β-Si3N4(0001) with 6.0 OH and 6.0 NH per nm², HfCl4 adsorbed on a full inhibitor layer of (dimethylamino)trimethylsilane (bound by SiMe3(NMe2) + H* → SiC3H9* + C2H7N; 2.0 per nm²), less one molecule per cell,, 1.50 nm² cell / transition-state theory on rev-vdW-DF2//r2SCAN+rVV10 (remark: not checked against measurements; the slab has a lower form; with estimated vibrations) / Arrhenius parameter Ea of molecular desorption at 250 °C: 1.57 eV / log10 k_des (k_des in s⁻¹) for desorption of the intact molecule at 150 °C: -0.7 / log10 k_des (k_des in s⁻¹) for desorption of the intact molecule at 250 °C: 2.9 / log10 k_des (k_des in s⁻¹) for desorption of the intact molecule at 350 °C: 5.3
pristine C54 TiSi2(001), surface Si atom (bonded to 4 Ti and 3 Si, and to Ge of the adsorbate; 0.1 Å below the adsorbate-free surface's top heavy atom; one of 2 alike) beside intact adsorbed GeH4, at a coverage of 0.64/nm² / PBEsol ΔSCF on r2SCAN+rVV10 geometries (remark: its lab check passed, but had no case like this; the thin slab distorts; the surface is metastable, as it has a lower form; partly dissociated, with a bond stretched by over 18%; at best metastable, as a reacted form is lower) / binding energy of the Si 2p3/2 photoemission line (zero at the Fermi level, calibrated using one measured line): 99.29 eV / ΔEB(Si 2p3/2) relative to the substrate line: 0.14 eV
amorphous indium gallium zinc oxide with an atomic ratio of In:Ga:Zn = 3:1:2, In atom (bonded to 4 O; to 5 O without the defect; 2.46 Å from the defect) at an O vacancy holding one H (charge -1; as H on metal; the missing O was bonded to 3 In and 1 Zn; nearest metals In at 1.7 Å, In at 2.1 Å, In at 2.5 Å, In at 2.7 Å and Zn at 3.7 Å) / r2SCAN meta-GGA (remark: such values missed their lab check, which had only other elements; a learned potential made the glass; it may ionize in a larger cell; metals trap two of the electrons, and in HSE06 such forms are almost never as stable as charge +1) / ¹¹⁵In NMR quadrupolar coupling parameter C_Q: -292 MHz / quadrupole asymmetry parameter η: 0.81
interstitial B at the coincidence interface of B20 CoSi(001) with O-terminated α-quartz SiO2(0001), energetically preferred site, 1.54 nm² of interface per solute atom, 8:7 surface cells matched at 0°, mismatch strain of 2.9% and 1.8% taken up by SiO2 / r2SCAN meta-GGA (remark: an idealized interface, with no sites tried inside the SiO2; the partner has distorted; the host has moments that may be an artifact; the interface was relaxed in a higher electronic state) / shortest B-Co distance from the solute: 1.99 Å / shortest B-Si distance from the solute: 2.33 Å / Bader partial charge of the B impurity atom: -0.27 e / m_Hirshfeld of the B solute: 0.01 μB / boron solute atomic volume from Voronoi analysis: 8.8 Å³
Si dangling bond (backed by three N) near the interface of SiO2 on Si3N4 (model 2), 5.4 Å into the amorphous Si3N4 from interface 1, Fermi level at the VBM of amorphous Si3N4, against H2 molecules / r2SCAN meta-GGA (remark: one site in one model; not checked against measurements) / formation energy of the charge state +1 defect from the hydrogen-passivated site: 0.29 eV / formation energy of the charge state 0 defect from the hydrogen-passivated site: 1.32 eV
gas-phase reaction CF3CHCHC(CF3)O → CF2CHCHC(CF3)O + F / CCSD(T)//PBE0-D3(BJ) (remark: not checked against measurements) / ΔH_rxn at 298 K: 445.7 kJ mol⁻¹
amorphous indium gallium zinc oxide with an atomic ratio of In:Ga:Zn = 2:1:3, nearest metal to an H on metal at interstitial H (charge -1) / HSE06 ΔSCF on r2SCAN geometries (remark: not checked against measurements; a learned potential made the glass; some sites aren't minima in HSE06; most sites probably have a lower form) / 1σ scatter in ΔEB(Zn 2p) over 4 sites where the atom is Zn: 0.47 eV
ferroelectric LiTaO3 (space group R3c, rhombohedral), H at an interstitial site, Δμi = 0 for all elements, relative to the elemental phases / r2SCAN with HSE06 band edges (remark: a lower state may be missing; not checked against measurements) / ΔHf (EF = E_VBM + Eg/2): -0.53 eV / lowest-formation-energy charge state at midgap: 1 e
N-doped amorphous In-Ga-O (one N_O, In:Ga = 3:1), O site, originally CN = 3 with r(O–Ga) = 1.81, 1.99 Å and r(O–In) = 2.10 Å / HSE06 hybrid DFT (remark: a learned potential made the glass; not checked against measurements, and a related check on crystals missed; one site in one model; includes a lasting rearrangement of the glass) / energy of reaction of ½N2 with the oxygen vacancy of charge 0 to give a filled site of charge -1 (Fermi level at the bottom of the conduction band, negative if energetically favourable): 0.68 eV / energy of reaction of ½N2 with the oxygen vacancy of charge +2 to give a filled site of charge -1 (Fermi level at the bottom of the conduction band, negative if energetically favourable): 1.10 eV
hydroxylated (001) face of monoclinic-phase HfO2 with bridge-bonded OH at an areal density of 7.6 nm⁻², band of the symmetric C-H stretch of CH3 bonded to Si (3 modes per cell) at the reacting site after the step O-H* + SiMe3(NMe2) → O-SiMe3* + HNMe2, 1.1 nm² supercell / r2SCAN+rVV10 (remark: such values missed their lab check in r2SCAN+rVV10; the product may have lower forms) / intensity-weighted ⟨ν̃_harm⟩: 3006 cm⁻¹ / anharmonic frequency (Morse estimate): 2879 cm⁻¹ / harmonic vibrational frequency upon H-to-D isotopic substitution: 2160 cm⁻¹
amorphous SiO2 with a surface OH concentration of 4.1 × 10¹⁴ cm⁻², etch step (*O)2SiF2 + PF5(g) → (*O)SiF3 + *OPF4 (PF5 breaking the Si-O back bond; once the site has reacted with 1 HF), Si site with initial bond lengths Si-F 1.57, 1.58 Å and Si-O 1.59, 1.61 Å, breaking the 1.59 Å bond, 1.45 nm² cell / transition-state theory on HSE06-D3(BJ)//r2SCAN+rVV10 (remark: r2SCAN+rVV10 missed its lab check on barriers; one patch of a glass that a learned potential made; one site of one small amorphous model; the surface is metastable, as it has a lower form) / log₁₀[r(1 Torr, 25 °C)/s⁻¹] for reaction from the gas phase (r per free site): -16.5 / log₁₀[r(1 Torr, 250 °C)/s⁻¹] for reaction from the gas phase (r per free site): -9.5 / log₁₀[r(1 Torr, 600 °C)/s⁻¹] for reaction from the gas phase (r per free site): -5.6 / log10 of the rate constant in s⁻¹ for reaction from the adsorbed state at 25 °C: -13.3 / log10 of the rate constant in s⁻¹ for reaction from the adsorbed state at 250 °C: -3.0 / log10 of the rate constant in s⁻¹ for reaction from the adsorbed state at 600 °C: 2.5
glassy Ga2O3, Ga atom (neighbours O at 1.83, 1.91, 1.97, 1.98 and 1.98 Å; nearest metal Ga at 2.72 Å; 4.62 Å from the defect) at an O vacancy (charge +1; the missing O was bonded to 3 Ga; nearest metals Ga at 1.7 Å, Ga at 2.1 Å, Ga at 2.4 Å, Ga at 2.6 Å and Ga at 3.3 Å) / HSE06 on r2SCAN geometries (remark: not checked against measurements; a learned potential made the glass; this method's Ga and In couplings were 30 to 70% too small in two measured radicals; the isotropic part lacks core polarization; this form is never the stable one in HSE06) / isotropic hyperfine parameter for ⁶⁹Ga: 37.5 MHz / ⁶⁹Ga hyperfine tensor eigenvalue closest to zero: 35.4 MHz / principal value of A(⁶⁹Ga) with the second-largest magnitude: 35.8 MHz / largest-magnitude principal value of the ⁶⁹Ga hyperfine tensor: 41.3 MHz
La2Zn5Sn (space group Cmcm, orthorhombic), DFT-r2SCAN optimised structure, a0 < c0 < b0 / GGA-PBEsol / ballistic conductance per unit area across the (111) plane: 0.321 ×10¹⁵ S/m²
Li2AgIn (space group F-43m, cubic), (110) single crystal, in-plane transport perpendicular to [1-10], fully diffuse surface scattering (p = 0) / r2SCAN + a Boltzmann size-effect model (remark: not checked against measurements; its bulk resistivity comes from a calculation that missed its lab check) / electrical resistivity at T = 295 K for a square cross-section interconnect line with 5 nm width: 27.1 μΩ·cm / electrical resistivity at T = 295 K for a square cross-section interconnect line with 10 nm width: 17.5 μΩ·cm / electrical resistivity at T = 295 K for a square cross-section interconnect line with 20 nm width: 12.5 μΩ·cm
WNiP2 (space group P63/mmc, hexagonal), relaxed using the r2SCAN functional / r2SCAN + spin-orbit coupling + Boltzmann transport with a constant relaxation time (remark: the same calculation in r2SCAN missed its lab check on Hall coefficients for a constant mean free path) / ordinary low-field Hall coefficient RH for B ∥ a at 295 K (negative for electrons): 3.46 ×10⁻¹⁰ m³/C / RH (ordinary, B → 0, B ∥ c, T = 295 K, negative if electron-like): -8.92 ×10⁻¹⁰ m³/C / low-field ordinary Hall constant at 295 K, averaged over field directions (positive if hole-like): -0.666 ×10⁻¹⁰ m³/C
bare copper(111), tetrakis(dimethylamido)hafnium adsorbed on a full inhibitor layer of 2,2,6,6-tetramethyl-3,5-heptanedione (enol) (bound by Hthd → C11H19O2* + ½ H2; 1.3 per nm²), 1.48 nm² surface unit cell / rev-vdW-DF2//r2SCAN+rVV10 (remark: not checked against measurements; the inhibitors move aside, over an unknown barrier) / energy change on adsorption of the intact molecule (negative if bound): -0.83 eV
aqueous equilibrium [Hf(OH)2(H2O)6]²⁺ + NO3⁻ + H⁺ ⇌ [Hf(NO3)(OH)(H2O)5]²⁺ + 2 H2O, ligand, in any protonation state: nitrate / PBE0-D3(BJ)/SMD//B3LYP-D4 with no outer waters and a literature proton hydration energy (remark: not checked against measurements, and ωB97M-V/SMD's mean absolute error on binding constants is 8.1 log units) / logarithm of the equilibrium constant (log_10 K) at 25 °C: 3.8
GaAs (space group F-43m, cubic), ordered P-for-As substitution (1 per 4 As sites), charge-neutral Ga4As3P cell with P-43m symmetry, sheared on the (111) plane in the [11-2] direction, remaining stresses relaxed to zero / r2SCAN meta-GGA / strain normal to the shear plane at 1.4% shear strain: 0.0 % / strain normal to the shear plane at 3.5% shear strain: 0.0 % / strain normal to the shear plane at 7% shear strain: 0.0 % / strain normal to the shear plane at 10.5% shear strain: 0.1 % / strain normal to the shear plane at 14% shear strain: 0.2 % / strain normal to the shear plane at 17.5% shear strain: 0.2 %
gas-phase formation of TiHCl3 and SiCl(CH3)3 from TiCl4 and SiH(CH3)3 via ligand exchange / ωB97M-V//ωB97X-D3(BJ) (remark: not checked against measurements) / heat of reaction ΔH at 298 K: 44.3 kJ mol⁻¹ / reaction Gibbs energy ΔrG at 100 °C and 1 bar: 38.5 kJ mol⁻¹ / reaction Gibbs energy ΔrG at 200 °C and 1 bar: 36.7 kJ mol⁻¹ / reaction Gibbs energy ΔrG at 300 °C and 1 bar: 34.9 kJ mol⁻¹ / reaction Gibbs energy ΔrG at 400 °C and 1 bar: 33.1 kJ mol⁻¹
diamond cubic Si (space group Fd-3m, cubic), Tl at a substitutional site, charge 0, spin 1/2, about C3v symmetry, nucleus: Si with 4 Si at 2.35 to 2.36 Å, 6.14 Å from the atom with the most spin, mean of 3 alike / PBEsol on HSE06 geometries (remark: probably depends on the cell's size) / ∫(ρ↑ − ρ↓) dV over the atom's Voronoi cell: 0.019 electrons
an extra Al atom in amorphous HfSiO4, Fermi level at mid-gap / r2SCAN meta-GGA (remark: not checked against measurements; a learned potential made the glass) / thermodynamically stable charge state: 3 e
reaction of H2O2 with Si(OH)3–OSiH3 (model compound for SiO2) in water that cleaves the Si–O linkage but not the reagent's O–O bond, 3 added explicit waters, c(etchant) = 1 mol/L, along the associative path / r2SCAN-D4/SMD//B3LYP-D4 (remark: this method missed its lab check; the change with temperature is unreliable) / log10 k (Eyring, per bond, k in s⁻¹, 80 °C, 1 M etchant): -1.3
polar orthorhombic (Pca2_1) Hf0.5Zr0.5O2, La on 12.5% of cation sites, Ge on 6.25% of cation sites, compensating O vacancies on 3.12% of O sites, zero external stress, one Hf13Zr13La4Ge2O62 SQS supercell, one domain, index 1 for the long axis and 3 for the polar axis, pointing along P relative to fluorite / HSE06 hybrid DFT (remark: not checked against measurements; the polar phase is strongly distorted) / e33: -0.50 C/m² / e31: -0.67 C/m² / e32: -0.52 C/m² / e15: 0.21 C/m² / e24: 0.97 C/m²
aqueous [Ti(C6H5O7)(OH)(H2O)2], distorted octahedral, singlet, ligand bound by 1 alcohol O and 2 carboxyl O, protonated at carboxyl O; ligand, in any protonation state: citrate / ωB97M-V/SMD//B3LYP-D4 with no outer waters / HOMO eigenvalue: -10.053 eV / energy of the lowest unoccupied molecular orbital (which may be diffuse): -0.116 eV / gas-to-solution transfer energy (continuum solvent model): -193.7 kJ mol⁻¹ / electric dipole moment (μ): 15.33 D